Computed values

compound; space group; theory; field gradient Vzz (S) [×10²¹ V/m²]; field gradient's asymmetry (S); quadrupole coupling size (S) [MHz]; highest NQR line (S) [MHz]
cubic Nd3S4; I-43d; DFT-r2SCAN; 1.70; 0.00; 2.85; 1.43